First-principles data

intermetallic NiCu2(010) surface [Immm], 3.5-Å-thick slab; vdW-DF-cx (remark: doubtful); work function 4.73 eV
MnP-type NiSi [Pnma], (001) surface, 5.6 Å film; r2SCAN meta-GGA; work function 4.41 eV; vs observed: NiSi (Pnma): work function 4.82 eV
TiGeSi(001) surface [C2/c], 10.9-Å-thick slab; DFT (PBE); work function 3.92 eV
TiSTe, two-dimensional crystal; DFT-LDA (remark: doubtful); work function 5.27 eV